| Formula | Space group | Case | Functional | Remark | Result |
|---|---|---|---|---|---|
| β-Si₃N₄ | - | hydrogen-magnesium pair (Hᵢ–Mg_Si), charge -1 | r²SCAN | such values missed their lab check | ΔE_B(Si 2p) w.r.t. perfect bulk (initial-state approx., 1 atom, 3.6 Å from defect center) -1.03 eV; ΔE_B(Si 2p) w.r.t. perfect bulk (initial-state approx., 1 atom, 3.7 Å from defect center) -1.00 eV; ΔE_B(Si 2p) w.r.t. perfect bulk (initial-state approx., 1 atom, 3.9 Å from defect center) -1.00 eV |
| gas-phase EI fragmentation pathway TaHF₄ + e⁻ → TaF₄ + H⁺ + 2e⁻ | - | - | r²SCAN-D4//ωB97X-D3(BJ) | not checked against measurements | thermochemical threshold at 0 K 16.50 eV |
| amorphous InGaZnO4 | - | O atom (bonded to 3 In and 1 Zn; 3.09 Å from the defect) at an O vacancy holding two H (charge 0; as two H on metals; the missing O was bonded to 1 In, 1 Ga and 1 Zn; nearest metals Ga at 1.8 Å, Zn at 2.2 Å, In at 2.3 Å, Zn at 2.8 Å and Ga at 3.6 Å) | LAK on r²SCAN geometries | such values missed their lab check; a learned potential made the glass; includes a lasting rearrangement of the glass | ¹⁷O QCC (C_Q) -3.36 MHz |
| amorphous indium gallium zinc oxide with an atomic ratio of In:Ga:Zn = 2:1:1 | - | O atom (bonded to 2 In and 1 Zn; 3.39 Å from the defect) at an O vacancy (charge 0; the missing O was bonded to 4 In; nearest metals In at 1.7 Å, In at 1.9 Å, In at 2.4 Å, In at 2.7 Å and In at 3.6 Å) | LAK on r²SCAN geometries | such values missed their lab check; a learned potential made the glass | ¹⁷O QCC (C_Q) -3.18 MHz |
| amorphous In-Zn oxide (In:Zn = 1:3) | - | Zn atom (bonded to 5 O at 2.01 to 2.28 Å), defect-free, quenched sample 4 | r²SCAN | such values missed their lab check; a learned potential made the glass; the sign means little, as η is near 1 | ⁶⁷Zn quadrupolar coupling constant C_Q -14.2 MHz; quadrupolar asymmetry parameter η_Q 0.97 |
| isolated neutral Tc–Te atom pair | - | lowest electronic state found, spin-unrestricted | scalar-relativistic LDA | unlike r2SCAN's | net number of unpaired electrons at 1.2 Å 1; net number of unpaired electrons at 1.8 Å 1 |
| TiO₂ in the amorphous state | - | reaction Ti-O + H2O → Ti-OH + H-O of one molecule with one Ti-O bond, at one 1.88 Å bond picked for a low transition state, with the attacked Ti bonded to 5 O, and the leaving O to 3 Ti at angles of 101° and 127° to the bond, with the molecule beside it, before it reacts | r²SCAN+rVV10 | a learned potential made the glass; other bonds change too | Bader atomic charge Q of the attacked titanium centre 2.32 e; Bader charge on the leaving O atom -1.16 e; Bader charge of the molecule-derived O -1.30 e; Bader charge on the transferred H atom 0.68 e |
| the reaction CCH2CH2CH(O)CHC* + O* → CCHCH2CH(O)CHC* + OH* on W(110) | - | - | rev-vdW-DF2 | - | length of the breaking C-H bond in the transition state 1.58 angstrom; TS H···O distance (bond formation) 1.22 angstrom; TS imaginary mode frequency with a frozen slab (absolute value) 1321 1/cm; net charge on the adsorbate at the saddle point (Bader partitioning) -3.48 e; ZPVE correction to the forward barrier height -0.13 eV |
| isolated neutral He–Li atom pair | - | lowest electronic state found, head-on collision, by centre-of-mass energy | scalar-relativistic CCSD(T) | not checked against measurements | closest-approach distance at 1000 eV 0.0641 angstrom |
| gaseous Ta(OEt) | - | name: ethoxotantalum | B2GP-PLYP-D3(BJ)//ωB97X-D3(BJ) | not checked against measurements; spin-contaminated; an electronic state is unsure | VEA 0.24 eV |
| manganese impurity at the CSL Σ3 (111)[1-10] symmetric tilt boundary in face-centred cubic copper | - | one solute atom per 0.66 nm² | r²SCAN | not checked against measurements | solute energy at the most stable free-surface site on either side of the fracture, relative to substitutional solution in bulk Cu (negative = segregates) -0.14 eV |
| clean AlN(10-10) surface | - | etch step *NH2 + *NH → *N + NH3(g) (NH3 forming from NH2 and a neighbouring NH; once the site has reacted with 3 HF), 0.93 nm² cell | transition-state theory on r²SCAN+rVV10 | not checked against measurements; the initial surface may have a lower form; the products lie above the transition state | log10(k/s⁻¹) for barrier crossing at 25 °C -37.0; log10(k/s⁻¹) for barrier crossing at 250 °C -15.3; log10(k/s⁻¹) for barrier crossing at 600 °C -3.7 |
| MFM capacitor of tetragonal (P4mm) PbTiO₃ (001) with its Ni-terminated NiAl(001) top and bottom electrodes shorted | - | 17 cation planes thick, ending in TiO2, CsCl-type NiAl strained to fit the film, abrupt single-domain model | r²SCAN+rVV10 | the same calculation in HSE06 missed its lab check; carriers spilled into the film in r2SCAN+rVV10, so barriers and fields reflect a pinned band edge, not the interface | E_C − E_F at the interface that the polarisation points away from 0.69 eV; electron SBH at the interface on the head side of the polarization vector -0.44 eV; hole barrier Φ_h at the interface with negative bound polarization charge 1.29 eV; Schottky barrier for holes Φ_Bp (P toward the contact) 2.42 eV |
| gaseous CO(OH)2 | - | name: carbonic acid | ωB97X-D3(BJ) | - | ZPE 1.092 eV; harmonic frequency of the softest vibrational mode 536 1/cm; highest harmonic frequency 3840 1/cm |
| reaction of SiH₃N(CH₃)₂ with HI to form SiH₂IN(CH₃)₂ and H₂ in the gas phase | - | - | ωB97X-D3(BJ) | - | entropy of activation at 298 K and 1 bar (singlet pathway, from separated reactants) -148.7 J/(mol K); change in zero-point energy on going from the free reactants to the singlet transition state 7.6 kJ mol⁻¹ |
| aqueous conversion of [Hf(O2)(OH)4(H2O)]²⁻ (distorted pentagonal bipyramidal, singlet, ligand bound by 2 O) to [Hf(O2)(OH)4]²⁻ (trigonal prismatic, singlet, ligand bound by 2 O) | - | balanced by liquid water; ligand, in any protonation state: peroxide | ωB97M-V/SMD//B3LYP-D4 with no outer waters | not checked against measurements | ΔG°(25 °C) -5.8 kJ mol⁻¹ |
| amorphous Ga-Zn oxide (Ga:Zn = 1:5) | - | O atom (bonded to 1 Ga and 3 Zn; 3.76 Å from the defect) at interstitial H (charge -1; as a hydroxyl; nearest metals Zn at 2.5 Å, Zn at 2.5 Å, Zn at 2.6 Å, Zn at 2.6 Å and Zn at 3.1 Å) | r²SCAN | such values missed their lab check; a learned potential made the glass; metals trap two of the electrons, and in HSE06 such forms are almost never as stable as charge +1; includes a lasting rearrangement of the glass | ¹⁷O QCC (C_Q) 1.69 MHz; quadrupolar asymmetry parameter η_Q 0.53 |
| densified glassy SiO₂ | - | reaction Si-O + H2O → Si-OH + H-O of one molecule with one Si-O bond, at one 1.62 Å bond picked for a low transition state, with the attacked Si bonded to 4 O, and the leaving O to 2 Si at an angle of 138° to the bond, in the product | r²SCAN+rVV10 | the glass is a bond-switching model | Bader atomic charge Q of the attacked silicon centre 3.26 e; Bader charge on the leaving O atom -1.45 e; Bader charge of the molecule-derived O -1.45 e; Bader charge on the transferred H atom 0.65 e |
| HfCl₄ on fluorinated monoclinic ZrO₂(-111) with 18.0 F/nm² | - | coverage 0.75 per nm², intact | RPA+rSE@PBEsol//r²SCAN+rVV10 | not checked against measurements; the surface is metastable, as it has a lower form; a bond of the surface opens | adsorption energy E_ads (negative = exothermic) -0.94 eV |
| Nb/N co-doped SrTiO₃ perovskite (1 Nb replacing Ti and 1 N replacing O per 8 f.u.) | - | lowest arrangement found, stress-free, space group P1, pseudocubic axes a ≤ b ≤ c | PBEsol on r²SCAN+rVV10 geometries | not checked against measurements | average Born effective charge of N along the a axis -2.13 e; average Born dynamical charge of N along b -2.17 e; average c-axis Born charge of nitrogen -6.51 e |
| parallel bilayer of SnSe2 on HfSe2 midway between AbC AbC and AbC BcA stacking | - | sites lettered from the bottom, anions in capitals, strained to a common lattice | r²SCAN+rVV10 | not checked against measurements | total energy relative to the AbC AbC-stacked bilayer 21.23 meV per unit cell; interlayer distance between facing atomic planes 3.279 angstrom; potential step ΔV (upper minus lower vacuum) -20.7 mV |
| hydroxylated α-Al2O3(0001), with 15.3 bridging OH per nm² | - | Al atom (in C2H6Al; bonded to 2 C, and to 2 O of the surface) of the adsorbed product of the step O-H* + AlMe3 → O-AlMe2* + CH4, coverage 0.73 per nm² | PBEsol ΔSCF on r²SCAN+rVV10 geometries | its lab check passed, but had no case like this; its calibration, in a metal, may not carry over; the product may have lower forms | Al 2p3/2 XPS peak position on a binding-energy scale zeroed at the adsorbate-free surface's vacuum level and calibrated with one measured line 76.74 eV |
| free-standing (110) slab of nonpolar orthorhombic (Pbcn) HfO₂ with 6 cation layers | - | indexed on a 4.9 × 5.7 × 5.2 Å cell, bare | r²SCAN+rVV10 | not checked against measurements | cation layer 1–2 spacing (surface layer = 1, avg. of both sides) 3.700 angstrom; cation layer 2–3 spacing (surface layer = 1, avg. of both sides) 3.705 angstrom; cation layer 3–4 spacing (surface layer = 1, avg. of both sides) 3.711 angstrom |
| bare NiSi(010), in the setting Pnma, whose b is the shortest axis | - | surface Ni atom (bonded to H and 5 Si, and to Si of the adsorbate; 0.2 Å above the adsorbate-free surface's top heavy atom) beside intact adsorbed trisilylamine, coverage 0.89 per nm² | PBEsol ΔSCF on r²SCAN+rVV10 geometries | its lab check passed, but had no case like this; the thin slab distorts; the surface is metastable, as it has a lower form; partly dissociated, with a bond stretched by over 18%; its calibration, in a metal, may not carry over; at best metastable, as a reacted form is lower | Ni 2p3/2 BE (vs. E_F, one-point calibration to experiment) 853.15 eV |
| amorphous indium gallium zinc oxide with an atomic ratio of In:Ga:Zn = 2:1:3 | - | In atom (neighbours O at 2.11, 2.13, 2.16 and 2.18 Å; nearest metal Zn at 3.03 Å; 5.76 Å from the defect) at an O vacancy (charge +1; the missing O was bonded to 2 In, 1 Ga and 1 Zn; nearest metals In at 2.4 Å, In at 2.4 Å, Zn at 2.5 Å, Ga at 2.7 Å and Ga at 3.2 Å) | HSE06 on r²SCAN geometries | a learned potential made the glass; it may ionize in a larger cell; this form is never the stable one in HSE06 | s-orbital spin population in the atom's PAW sphere 0.066 electrons; spin-up minus spin-down p occupancy of the atom's PAW sphere 0.044 electrons; local d spin magnetization in the PAW sphere 0.012 electrons |
| solution-phase oxidation by HO₂⁻ of the Si–Si linkage in SiH₂(SiH₃)–SiH₃ (a cluster mimicking silicon, with water as solvent) | - | 3 further explicit waters, etchant at 1 mol/L, multistep oxidation | ωB97M-V/C-PCM//B3LYP-D4 | this method missed its lab check | Gibbs free energy barrier at 25 °C (largest rise from the reactants or any preceding minimum) 42.4 kJ mol⁻¹; log10(k_Eyring/s⁻¹) per bond at 25 °C with 1 mol/L etchant 5.4 |
| gaseous HfCl(NH2) | - | name: amidochlorohafnium | B2GP-PLYP-D3(BJ)//ωB97X-D3(BJ) | the spin-orbit correction may lower a closed shell slightly too much | E_el(S = 1) − E_el(S = 0) 0.56 eV |
| gaseous SnCpCl3 | - | - | PBE0-D3(BJ) | - | total dipole moment 3.08 D; highest occupied molecular orbital (HOMO) energy -7.18 eV; calculated ε_LUMO − ε_HOMO 4.66 eV; zero-point vibrational energy 228.3 kJ mol⁻¹; standard-state entropy at 298 K 444 J/(mol K); harmonic wavenumber of the most intense infrared absorption 378 1/cm |
| Rb₃Au₇ | Cmmm | r2SCAN structure, axes a < c < b | HSE06 + Boltzmann transport with a constant relaxation time | the same calculation in r2SCAN missed its lab check on Hall coefficients for a constant mean free path; a component's sign depends on the scattering that is assumed; so anisotropic that a polycrystal's value can lie far from the mean | ordinary R_H (B ∥ a, B → 0, 295 K) -0.441 ×10⁻¹⁰ m³/C; 295 K ordinary Hall coeff. (low field, B along b, − for electrons, + for holes) -0.302 ×10⁻¹⁰ m³/C; ordinary Hall coefficient R_0 in the low-field limit (T = 295 K, H ∥ c, negative for electrons) 5.71 ×10⁻¹⁰ m³/C; ordinary R_H at 295 K (low-field limit, directional average, negative if electron-like) 1.66 ×10⁻¹⁰ m³/C |
| the gas-phase ion-pair formation e⁻ + YMe → Y⁺ + CH3⁻ + e⁻ | - | - | ωB97M-V//ωB97X-D3(BJ) | not checked against measurements; a ground state's spin is unsure; spin-contaminated | thermochemical threshold at 0 K 8.95 eV |
| one Na atom on free-standing monolayer 1T-HfS2 with two S vacancies, one in each face and as close as they can be | - | - | RPBE on r²SCAN+rVV10 geometries | the same calculation in r2SCAN+rVV10 missed its lab check | binding energy at the most stable site, relative to the free atom (positive = bound) 1.79 eV; energy at the penetration transition state, referenced to the free atom 0.56 eV; energy relative to an adatom on the pristine sheet at its deepest site 0.24 eV; energy of the penetration transition state referenced to the adatom on the pristine sheet 2.59 eV |
| the gas-phase ion-pair formation e⁻ + Bi(OtBu) → Bi⁻ + OtBu⁺ (rearranged) + e⁻ | - | - | r²SCAN-D4//ωB97X-D3(BJ) | not checked against measurements | thermochemical threshold at 0 K 7.04 eV |